Computed values

orthorhombic ScBP$_2$ in Amm2, orthorhombic, P = 8 GPa by PBEsol -> cell volume per atom 14.1 Å³ per atom
monoclinic Pt$_4$Ni$_4$GeSi$_7$ in Pm, monoclinic by PBEsol -> cell volume per atom 13.6 Å³ per atom